Calculated properties

According to r2SCAN on r2SCAN+rVV10 geometries, P-doped 2H-MoSe$_{2}$ (P63/mmc) with 1% of Se sites substituted (3.2×10²⁰ cm⁻³) (bulk layered crystal, periodic array of neutral dopants, at the undoped r2SCAN+rVV10 lattice, no spin-orbit coupling) (remark: not checked against measurements) has a number of free holes per dopant atom of 1.
At the DFT-r2SCAN level, GaSb (F-43m) with Ge on 3.12% of the Sb sites (5.5×10²⁰ cm⁻³) (periodic array of neutral dopants, at the undoped r2SCAN+rVV10 lattice, no spin-orbit coupling) (remark: not checked against measurements) shows a number of free holes per dopant atom of 1.